ωB97M-V//ωB97X-D3(BJ) run on the gas-phase dissociation SeO(OH)2⁺ → Se(OH)2⁺ + O (remark: not checked against measurements) finished: D(0 K) = 2.29 eV
ωB97M-V//ωB97X-D3(BJ) run on dissociation of Ru(CO)4(PH3)⁺ into Ru(CO)3(PH3)⁺ and CO in the gas phase (remark: not checked against measurements; far from the other functionals) finished: D(0 K) = 1.07 eV
ωB97M-V//ωB97X-D3(BJ) run on gas-phase reaction TaF5(NH3)⁻ → TaF5⁻ + NH3 (remark: not checked against measurements) finished: D(0 K) = 0.57 eV
ωB97M-V//ωB97X-D3(BJ) run on gas-phase reaction Mo(OH)2⁻ → Mo(OH)⁻ + OH (remark: not checked against measurements) finished: D(0 K) = 4.37 eV
ωB97M-V//ωB97X-D3(BJ) run on gas-phase fragmentation [Mo(CO)]⁺ → Mo⁺ + CO (remark: not checked against measurements) finished: D(0 K) = 1.06 eV
ωB97M-V//ωB97X-D3(BJ) run on gas-phase dissociation InH(NMe2)2⁺ → InH(NMe2) + NMe2⁺ (remark: not checked against measurements; a ground state's spin is unsure; the ion is taken intact, though it has a lower isomer) finished: D(0 K) = 4.18 eV
ωB97M-V//ωB97X-D3(BJ) run on removal of one neutral hydrogen atom from InH2I⁺ in vacuum to leave InHI⁺ (remark: not checked against measurements) finished: D(0 K) = 1.04 eV
ωB97M-V//ωB97X-D3(BJ) run on the gas-phase dissociation Mo(OAc)2⁻ → Mo(OAc) + OAc⁻ (remark: not checked against measurements; a ground state's spin is unsure) finished: D(0 K) = 2.54 eV
ωB97M-V//ωB97X-D3(BJ) run on gas-phase dissociation InCl2(NMe3)⁺ → InCl(NMe3) + Cl⁺ (remark: not checked against measurements) finished: D(0 K) = 8.73 eV
ωB97M-V//ωB97X-D3(BJ) run on gas-phase dissociation Mo(Me-amd)2⁺ → Mo(Me-amd)⁺ + Me-amd, Me-amd: N,N'-dimethylacetamidinato (remark: not checked against measurements) finished: D(0 K) = 4.56 eV
ωB97M-V//ωB97X-D3(BJ) run on gas-phase reaction CF3CH2OH⁻ (weakly bound complex) → CF3CH2⁻ + OH, parent molecule: 2,2,2-trifluoroethanol (remark: not checked against measurements; the ion is at best metastable) finished: D(0 K) = 2.23 eV
ωB97M-V//ωB97X-D3(BJ) run on gas-phase dissociation dmae⁺ (rearranged) → (CH3)2NCH2CHO⁺ + H, parent molecule: 2-dimethylaminoethoxyl radical (remark: not checked against measurements) finished: D(0 K) = 3.78 eV